Calculated properties

Calculations on VPdTe₄ [Cm, No. 8] with rev-vdW-DF2 yield a density of states within about 0.2 eV of the Fermi level of 0.647 states/eV per atom, a spin polarisation near the Fermi level of 29.09 % and a largest spin moment on one atom of 0.859 μB.
With DFT-LDA, we obtain for Co₇Pt [Fm-3m, No. 225] (+3% biaxial strain parallel to (001), zero out-of-plane strain) a density of states within about 0.2 eV of the Fermi level of 1.284 states/eV per atom, a spin polarisation near the Fermi level of -73.25 % and a largest spin moment on one atom of 1.754 μB.
With GGA-PBEsol, we obtain for Nb₂Ru₃IrCo₂ [Pmm2, No. 25] (at 15 GPa) a density of states within about 0.2 eV of the Fermi level of 0.905 states/eV per atom.
With r2SCAN-L, we obtain for TaNi7 [Fm-3m] (-3% uniaxial strain along [110]) a density of states within about 0.2 eV of the Fermi level of 1.042 states/eV per atom.
Calculations on YTaGa [P4/nmm] with r2SCAN+rVV10 yield a density of states within about 0.2 eV of the Fermi level of 0.500 states/eV per atom.
Calculations on NbCu₃Al [Cmcm, No. 63] (uniaxial strain ∥ [001]: -0.75%) with r²SCAN yield a density of states within about 0.2 eV of the Fermi level of 0.442 states/eV per atom, an energy relative to the unstrained cell of 0.168 meV/atom and a uniaxial stress, positive in tension of -0.657 GPa.
With GGA-PBEsol, we obtain for BaGeBi₂ [Cmcm, No. 63] (remark: doubtful) a density of states within about 0.2 eV of the Fermi level of 0.385 states/eV per atom.
Calculations on W₂Ru₃Ni [Cm, No. 8] (under biaxial strain of -1.2% in the (100) plane) with r2SCAN+SOC yield a density of states within about 0.2 eV of the Fermi level of 0.981 states/eV per atom.
Calculations on Ag₂Al₃ [I4/mmm, No. 139] (in the unit cell of Ru₂Al₃) with AM05 yield a density of states within about 0.2 eV of the Fermi level of 0.403 states/eV per atom.
With HSE03, we obtain for Fe₂Co₂In [R-3m, No. 166] a density of states within about 0.2 eV of the Fermi level of 0.439 states/eV per atom, a spin polarisation near the Fermi level of -44.87 % and a largest spin moment on one atom of 3.137 μB.
Calculations on Ba2MgRhO6 [Fm-3m] with GGA-PBEsol (remark: not the ground state) yield a density of states within about 0.2 eV of the Fermi level of 0.489 states/eV per atom, a spin polarisation near the Fermi level of 35.77 % and a largest spin moment on one atom of 1.107 μB.
With PBEsol+SOC, we obtain for Cu₂FeAlO₄ [P-3m1, No. 164] a density of states within about 0.2 eV of the Fermi level of 0.454 states/eV per atom, a largest spin moment on one atom of 1.017 μB and a largest orbital moment on one atom, in size of 0.139 μB.
With HSE, we obtain for U₂BiN₂ [I4/mmm, No. 139] (under biaxial strain of +1.6% in the (001) plane) a density of states within about 0.2 eV of the Fermi level of 0.480 states/eV per atom, a spin polarisation near the Fermi level of 57.89 % and a largest spin moment on one atom of 1.407 μB.
With optB86b-vdW, we obtain for ZnNbF₆ [Fm-3m, No. 225] (under biaxial strain of -1.5% in the (001) plane) (remark: doubtful: the average over energy may be far from the value at the Fermi level itself, and can even change the other way) a density of states within about 0.2 eV of the Fermi level of 1.841 states/eV per atom.
With DFT-LDA, we obtain for InPbSb [P6₃mc, No. 186] (under biaxial strain of +3% in the (0001) plane) (remark: doubtful) a density of states within about 0.2 eV of the Fermi level of 0.452 states/eV per atom.
Calculations on Cr₇Si [Pm-3, No. 200] with HSE yield a density of states within about 0.2 eV of the Fermi level of 0.441 states/eV per atom.